Calculated properties

* ZrPtGe in Pnma, positive charge carriers (holes): HSE06 with spin–orbit coupling Seebeck coefficient at 900 K and a carrier concentration of 1e+18 cm⁻³ -24 μV K⁻¹, Seebeck coefficient at 900 K and a carrier concentration of 1e+19 cm⁻³ -22 μV K⁻¹, Seebeck coefficient at 900 K and a carrier concentration of 1e+20 cm⁻³ -9 μV K⁻¹, Seebeck coefficient at 900 K and a carrier concentration of 1e+21 cm⁻³ 69 μV K⁻¹
* SrTiTeO$_6$ in P312, mobile electrons: r²SCAN with spin–orbit coupling Seebeck coefficient at 900 K and a carrier concentration of 1e+18 cm⁻³ -664 μV K⁻¹, Seebeck coefficient at 900 K and a carrier concentration of 1e+19 cm⁻³ -466 μV K⁻¹, Seebeck coefficient at 900 K and a carrier concentration of 1e+20 cm⁻³ -272 μV K⁻¹, Seebeck coefficient at 900 K and a carrier concentration of 1e+21 cm⁻³ -100 μV K⁻¹
* ZrCuGeAs in P4/nmm, mobile electrons: r²SCAN with spin–orbit coupling (remark: The undoped crystal's own electrons and holes change the coefficient by 10 μV/K or more up to 10²¹ per cm³ at 300 K, up to 10²¹ at 600 K and up to 10²¹ at 900 K, and the second set's often at heavier doping and lower temperature too. Those values hang on the overlap, and on giving electrons and holes the same relaxation time. r2SCAN can close a real gap) Seebeck coefficient at 900 K and a carrier concentration of 1e+18 cm⁻³ -17 μV K⁻¹, Seebeck coefficient at 900 K and a carrier concentration of 1e+19 cm⁻³ -17 μV K⁻¹, Seebeck coefficient at 900 K and a carrier concentration of 1e+20 cm⁻³ -18 μV K⁻¹, Seebeck coefficient at 900 K and a carrier concentration of 1e+21 cm⁻³ -22 μV K⁻¹
* BaZn(SeO4)2 in R-3, electrons: HSE06 with spin–orbit coupling Seebeck coefficient at 900 K and a carrier concentration of 1e+18 cm⁻³ -544 μV K⁻¹, Seebeck coefficient at 900 K and a carrier concentration of 1e+19 cm⁻³ -347 μV K⁻¹, Seebeck coefficient at 900 K and a carrier concentration of 1e+20 cm⁻³ -164 μV K⁻¹
* NaIn in Fd$\bar{3}$m, mobile electrons: HSE06 with spin–orbit coupling Seebeck coefficient at 900 K and a carrier concentration of 1e+18 cm⁻³ -34 μV K⁻¹, Seebeck coefficient at 900 K and a carrier concentration of 1e+19 cm⁻³ -35 μV K⁻¹, Seebeck coefficient at 900 K and a carrier concentration of 1e+20 cm⁻³ -37 μV K⁻¹, Seebeck coefficient at 900 K and a carrier concentration of 1e+21 cm⁻³ -50 μV K⁻¹
* TlSbP2S6 in P21, holes: r²SCAN with spin–orbit coupling Seebeck coefficient at 900 K and a carrier concentration of 1e+18 cm⁻³ 750 μV K⁻¹, Seebeck coefficient at 900 K and a carrier concentration of 1e+19 cm⁻³ 552 μV K⁻¹, Seebeck coefficient at 900 K and a carrier concentration of 1e+20 cm⁻³ 353 μV K⁻¹, Seebeck coefficient at 900 K and a carrier concentration of 1e+21 cm⁻³ 151 μV K⁻¹
* CaVF$_7$ in P2$_1$/m, positive charge carriers (holes): HSE06 with spin–orbit coupling (remark: The holes are so heavy that they may hop rather than move in bands, which the calculation assumes) Seebeck coefficient at 900 K and a carrier concentration of 1e+18 cm⁻³ 883 μV K⁻¹, Seebeck coefficient at 900 K and a carrier concentration of 1e+19 cm⁻³ 684 μV K⁻¹, Seebeck coefficient at 900 K and a carrier concentration of 1e+20 cm⁻³ 486 μV K⁻¹, Seebeck coefficient at 900 K and a carrier concentration of 1e+21 cm⁻³ 288 μV K⁻¹
* CuHg$_2$AlTe$_4$ in Pmn2$_1$, positive charge carriers (holes): HSE06 with spin–orbit coupling Seebeck coefficient at 900 K and a carrier concentration of 1e+18 cm⁻³ 537 μV K⁻¹, Seebeck coefficient at 900 K and a carrier concentration of 1e+19 cm⁻³ 399 μV K⁻¹, Seebeck coefficient at 900 K and a carrier concentration of 1e+20 cm⁻³ 218 μV K⁻¹, Seebeck coefficient at 900 K and a carrier concentration of 1e+21 cm⁻³ 71 μV K⁻¹
* ScP$_3$O$_9$ in Cc, mobile electrons: HSE06 with spin–orbit coupling (remark: The electrons are so heavy that they may hop rather than move in bands, which the calculation assumes) Seebeck coefficient at 900 K and a carrier concentration of 1e+18 cm⁻³ -813 μV K⁻¹, Seebeck coefficient at 900 K and a carrier concentration of 1e+19 cm⁻³ -614 μV K⁻¹, Seebeck coefficient at 900 K and a carrier concentration of 1e+20 cm⁻³ -416 μV K⁻¹, Seebeck coefficient at 900 K and a carrier concentration of 1e+21 cm⁻³ -218 μV K⁻¹
* WO$_2$(TeO$_3$) in Cc, positive charge carriers (holes): HSE06 with spin–orbit coupling Seebeck coefficient at 900 K and a carrier concentration of 1e+18 cm⁻³ 744 μV K⁻¹, Seebeck coefficient at 900 K and a carrier concentration of 1e+19 cm⁻³ 546 μV K⁻¹, Seebeck coefficient at 900 K and a carrier concentration of 1e+20 cm⁻³ 349 μV K⁻¹, Seebeck coefficient at 900 K and a carrier concentration of 1e+21 cm⁻³ 165 μV K⁻¹
* K$_2$C$_2$O$_4$·H$_2$O in C2/c, positive charge carriers (holes): HSE06 with spin–orbit coupling (remark: The holes are so heavy that they may hop rather than move in bands, which the calculation assumes) Seebeck coefficient at 900 K and a carrier concentration of 1e+18 cm⁻³ 867 μV K⁻¹, Seebeck coefficient at 900 K and a carrier concentration of 1e+19 cm⁻³ 669 μV K⁻¹, Seebeck coefficient at 900 K and a carrier concentration of 1e+20 cm⁻³ 470 μV K⁻¹, Seebeck coefficient at 900 K and a carrier concentration of 1e+21 cm⁻³ 272 μV K⁻¹
* C$_{16}$H$_{16}$I$_2$O$_{14}$Zn$_2$ in C2, positive charge carriers (holes): r²SCAN with spin–orbit coupling (remark: The holes are so heavy that they may hop rather than move in bands, which the calculation assumes) Seebeck coefficient at 900 K and a carrier concentration of 1e+18 cm⁻³ 721 μV K⁻¹, Seebeck coefficient at 900 K and a carrier concentration of 1e+19 cm⁻³ 523 μV K⁻¹, Seebeck coefficient at 900 K and a carrier concentration of 1e+20 cm⁻³ 323 μV K⁻¹, Seebeck coefficient at 900 K and a carrier concentration of 1e+21 cm⁻³ 116 μV K⁻¹
* Na(CH4ON2)Cl·H2O in C2, holes: HSE06 with spin–orbit coupling (remark: The holes are so heavy that they may hop rather than move in bands, which the calculation assumes) Seebeck coefficient at 900 K and a carrier concentration of 1e+18 cm⁻³ 813 μV K⁻¹, Seebeck coefficient at 900 K and a carrier concentration of 1e+19 cm⁻³ 614 μV K⁻¹, Seebeck coefficient at 900 K and a carrier concentration of 1e+20 cm⁻³ 416 μV K⁻¹, Seebeck coefficient at 900 K and a carrier concentration of 1e+21 cm⁻³ 214 μV K⁻¹
* Ga$_2$AlTe$_3$ in C2/m, positive charge carriers (holes): HSE06 with spin–orbit coupling Seebeck coefficient at 900 K and a carrier concentration of 1e+18 cm⁻³ 629 μV K⁻¹, Seebeck coefficient at 900 K and a carrier concentration of 1e+19 cm⁻³ 431 μV K⁻¹, Seebeck coefficient at 900 K and a carrier concentration of 1e+20 cm⁻³ 237 μV K⁻¹, Seebeck coefficient at 900 K and a carrier concentration of 1e+21 cm⁻³ 82 μV K⁻¹
* Mg$_3$CdSe$_4$ in P$\bar{4}$3m, mobile electrons: r²SCAN with spin–orbit coupling Seebeck coefficient at 900 K and a carrier concentration of 1e+18 cm⁻³ -432 μV K⁻¹, Seebeck coefficient at 900 K and a carrier concentration of 1e+19 cm⁻³ -240 μV K⁻¹, Seebeck coefficient at 900 K and a carrier concentration of 1e+20 cm⁻³ -88 μV K⁻¹
* Cu$_2$CdGeSe$_2$S$_2$ in Fmm2, mobile electrons: HSE06 with spin–orbit coupling Seebeck coefficient at 900 K and a carrier concentration of 1e+18 cm⁻³ -404 μV K⁻¹, Seebeck coefficient at 900 K and a carrier concentration of 1e+19 cm⁻³ -218 μV K⁻¹, Seebeck coefficient at 900 K and a carrier concentration of 1e+20 cm⁻³ -102 μV K⁻¹
* La4Ga2O9 in P21/c, electrons: HSE06 hybrid DFT Seebeck coefficient at 900 K and a carrier concentration of 1e+18 cm⁻³ -554 μV K⁻¹, Seebeck coefficient at 900 K and a carrier concentration of 1e+19 cm⁻³ -357 μV K⁻¹, Seebeck coefficient at 900 K and a carrier concentration of 1e+20 cm⁻³ -171 μV K⁻¹
* 2-MnP$_4$, positive charge carriers (holes): r²SCAN with spin–orbit coupling (remark: The undoped crystal's own electrons and holes change the coefficient by 10 μV/K or more up to 10¹⁸ per cm³ at 600 K and up to 10²⁰ at 900 K, and the second set's often at heavier doping and lower temperature too. Those values, of which some even have their sign reversed, hang on the gap, and on giving electrons and holes the same relaxation time. r2SCAN usually makes a gap too narrow. HSE06 gives these bands a gap of 1.52 eV) Seebeck coefficient at 900 K and a carrier concentration of 1e+18 cm⁻³ -13 μV K⁻¹, Seebeck coefficient at 900 K and a carrier concentration of 1e+19 cm⁻³ 217 μV K⁻¹, Seebeck coefficient at 900 K and a carrier concentration of 1e+20 cm⁻³ 376 μV K⁻¹, Seebeck coefficient at 900 K and a carrier concentration of 1e+21 cm⁻³ 201 μV K⁻¹
* GeOSe in P2$_1$/c, positive charge carriers (holes): r²SCAN with spin–orbit coupling Seebeck coefficient at 900 K and a carrier concentration of 1e+18 cm⁻³ 777 μV K⁻¹, Seebeck coefficient at 900 K and a carrier concentration of 1e+19 cm⁻³ 579 μV K⁻¹, Seebeck coefficient at 900 K and a carrier concentration of 1e+20 cm⁻³ 381 μV K⁻¹, Seebeck coefficient at 900 K and a carrier concentration of 1e+21 cm⁻³ 188 μV K⁻¹
* C$_{11}$H$_9$CuIN$_3$O in P$\bar{1}$, mobile electrons: r²SCAN with spin–orbit coupling (remark: The undoped crystal's own electrons and holes change the coefficient by 10 μV/K or more up to 10¹⁸ per cm³ at 900 K, and the second set's often at heavier doping and lower temperature too. Those values hang on the gap, and on giving electrons and holes the same relaxation time. r2SCAN usually makes a gap too narrow. HSE06 gives these bands a gap of 2.62 eV) Seebeck coefficient at 900 K and a carrier concentration of 1e+18 cm⁻³ -712 μV K⁻¹, Seebeck coefficient at 900 K and a carrier concentration of 1e+19 cm⁻³ -528 μV K⁻¹, Seebeck coefficient at 900 K and a carrier concentration of 1e+20 cm⁻³ -330 μV K⁻¹, Seebeck coefficient at 900 K and a carrier concentration of 1e+21 cm⁻³ -126 μV K⁻¹
* LaAgOS in P4/nmm, positive charge carriers (holes): r²SCAN with spin–orbit coupling Seebeck coefficient at 900 K and a carrier concentration of 1e+18 cm⁻³ 711 μV K⁻¹, Seebeck coefficient at 900 K and a carrier concentration of 1e+19 cm⁻³ 513 μV K⁻¹, Seebeck coefficient at 900 K and a carrier concentration of 1e+20 cm⁻³ 318 μV K⁻¹, Seebeck coefficient at 900 K and a carrier concentration of 1e+21 cm⁻³ 141 μV K⁻¹
* Sc$_2$(CN$_2$)$_3$ in C2/m, mobile electrons: r²SCAN with spin–orbit coupling Seebeck coefficient at 900 K and a carrier concentration of 1e+18 cm⁻³ -698 μV K⁻¹, Seebeck coefficient at 900 K and a carrier concentration of 1e+19 cm⁻³ -500 μV K⁻¹, Seebeck coefficient at 900 K and a carrier concentration of 1e+20 cm⁻³ -302 μV K⁻¹, Seebeck coefficient at 900 K and a carrier concentration of 1e+21 cm⁻³ -109 μV K⁻¹
* Sn$_2$O$_3$ in C2/m, mobile electrons: r²SCAN with spin–orbit coupling Seebeck coefficient at 900 K and a carrier concentration of 1e+18 cm⁻³ -572 μV K⁻¹, Seebeck coefficient at 900 K and a carrier concentration of 1e+19 cm⁻³ -375 μV K⁻¹, Seebeck coefficient at 900 K and a carrier concentration of 1e+20 cm⁻³ -191 μV K⁻¹, Seebeck coefficient at 900 K and a carrier concentration of 1e+21 cm⁻³ -91 μV K⁻¹
* Ge$_4$SeS$_3$ in Pm, positive charge carriers (holes): r²SCAN with spin–orbit coupling (remark: The undoped crystal's own electrons and holes change the coefficient by 10 μV/K or more up to 10¹⁹ per cm³ at 900 K, and the second set's often at heavier doping and lower temperature too. Those values hang on the gap, and on giving electrons and holes the same relaxation time. r2SCAN usually makes a gap too narrow. HSE06 gives these bands a gap of 1.05 eV) Seebeck coefficient at 900 K and a carrier concentration of 1e+18 cm⁻³ 268 μV K⁻¹, Seebeck coefficient at 900 K and a carrier concentration of 1e+19 cm⁻³ 498 μV K⁻¹, Seebeck coefficient at 900 K and a carrier concentration of 1e+20 cm⁻³ 318 μV K⁻¹, Seebeck coefficient at 900 K and a carrier concentration of 1e+21 cm⁻³ 144 μV K⁻¹
* LaAuTeS in R-3m, holes: r²SCAN with spin–orbit coupling (remark: The undoped crystal's own electrons and holes change the coefficient by 10 μV/K or more up to 10¹⁹ per cm³ at 300 K, up to 10²⁰ at 600 K and up to 10²⁰ at 900 K, and the second set's often at heavier doping and lower temperature too. Those values, of which some even have their sign reversed, hang on the gap, and on giving electrons and holes the same relaxation time. r2SCAN can close a real gap) Seebeck coefficient at 900 K and a carrier concentration of 1e+18 cm⁻³ -31 μV K⁻¹, Seebeck coefficient at 900 K and a carrier concentration of 1e+19 cm⁻³ -15 μV K⁻¹, Seebeck coefficient at 900 K and a carrier concentration of 1e+20 cm⁻³ 102 μV K⁻¹, Seebeck coefficient at 900 K and a carrier concentration of 1e+21 cm⁻³ 62 μV K⁻¹
* In$_2$SnTe$_4$ in I$\bar{4}$, positive charge carriers (holes): r²SCAN with spin–orbit coupling (remark: The undoped crystal's own electrons and holes change the coefficient by 10 μV/K or more up to 10¹⁹ per cm³ at 600 K and up to 10¹⁹ at 900 K, and the second set's often at heavier doping and lower temperature too. Those values, of which some even have their sign reversed, hang on the gap, and on giving electrons and holes the same relaxation time. r2SCAN usually makes a gap too narrow. HSE06 gives these bands a gap of 0.66 eV) Seebeck coefficient at 900 K and a carrier concentration of 1e+18 cm⁻³ -5 μV K⁻¹, Seebeck coefficient at 900 K and a carrier concentration of 1e+19 cm⁻³ 208 μV K⁻¹, Seebeck coefficient at 900 K and a carrier concentration of 1e+20 cm⁻³ 310 μV K⁻¹, Seebeck coefficient at 900 K and a carrier concentration of 1e+21 cm⁻³ 128 μV K⁻¹
* boron subarsenide (B$_6$As), mobile electrons: HSE06 with spin–orbit coupling Seebeck coefficient at 900 K and a carrier concentration of 1e+18 cm⁻³ -629 μV K⁻¹, Seebeck coefficient at 900 K and a carrier concentration of 1e+19 cm⁻³ -432 μV K⁻¹, Seebeck coefficient at 900 K and a carrier concentration of 1e+20 cm⁻³ -240 μV K⁻¹, Seebeck coefficient at 900 K and a carrier concentration of 1e+21 cm⁻³ -93 μV K⁻¹
* Mg$_2$HfO$_4$ in Fd$\bar{3}$m, mobile electrons: r²SCAN with spin–orbit coupling Seebeck coefficient at 900 K and a carrier concentration of 1e+18 cm⁻³ -520 μV K⁻¹, Seebeck coefficient at 900 K and a carrier concentration of 1e+19 cm⁻³ -323 μV K⁻¹, Seebeck coefficient at 900 K and a carrier concentration of 1e+20 cm⁻³ -144 μV K⁻¹
* Cd3ZnO4 in Pmn21, holes: HSE06 with spin–orbit coupling Seebeck coefficient at 900 K and a carrier concentration of 1e+18 cm⁻³ 774 μV K⁻¹, Seebeck coefficient at 900 K and a carrier concentration of 1e+19 cm⁻³ 582 μV K⁻¹, Seebeck coefficient at 900 K and a carrier concentration of 1e+20 cm⁻³ 386 μV K⁻¹, Seebeck coefficient at 900 K and a carrier concentration of 1e+21 cm⁻³ 199 μV K⁻¹
* cubic spinel AgIn$_5$S$_8$ in F$\bar{4}$3m, positive charge carriers (holes): r²SCAN with spin–orbit coupling (remark: The undoped crystal's own electrons and holes change the coefficient by 10 μV/K or more up to 10¹⁹ per cm³ at 600 K and up to 10²⁰ at 900 K, and the second set's often at heavier doping and lower temperature too. Those values, of which some even have their sign reversed, hang on the gap, and on giving electrons and holes the same relaxation time. r2SCAN usually makes a gap too narrow. HSE06 gives these bands a gap of 0.95 eV) Seebeck coefficient at 900 K and a carrier concentration of 1e+18 cm⁻³ -169 μV K⁻¹, Seebeck coefficient at 900 K and a carrier concentration of 1e+19 cm⁻³ -114 μV K⁻¹, Seebeck coefficient at 900 K and a carrier concentration of 1e+20 cm⁻³ 340 μV K⁻¹, Seebeck coefficient at 900 K and a carrier concentration of 1e+21 cm⁻³ 219 μV K⁻¹
* LiSrAl3N4 in P-1, holes: r²SCAN with spin–orbit coupling Seebeck coefficient at 900 K and a carrier concentration of 1e+18 cm⁻³ 719 μV K⁻¹, Seebeck coefficient at 900 K and a carrier concentration of 1e+19 cm⁻³ 521 μV K⁻¹, Seebeck coefficient at 900 K and a carrier concentration of 1e+20 cm⁻³ 324 μV K⁻¹, Seebeck coefficient at 900 K and a carrier concentration of 1e+21 cm⁻³ 142 μV K⁻¹
* TeSeO$_4$ in Cc, mobile electrons: r²SCAN with spin–orbit coupling Seebeck coefficient at 900 K and a carrier concentration of 1e+18 cm⁻³ -709 μV K⁻¹, Seebeck coefficient at 900 K and a carrier concentration of 1e+19 cm⁻³ -510 μV K⁻¹, Seebeck coefficient at 900 K and a carrier concentration of 1e+20 cm⁻³ -313 μV K⁻¹, Seebeck coefficient at 900 K and a carrier concentration of 1e+21 cm⁻³ -124 μV K⁻¹